Simulation summary

Ni6CuGe (space group P-6m2) by MS-PBEl => density of states within about 0.4 eV of the Fermi level 0.899 states/eV per atom, spin polarisation near the Fermi level -47.54 %, largest spin moment on one atom 0.453 μB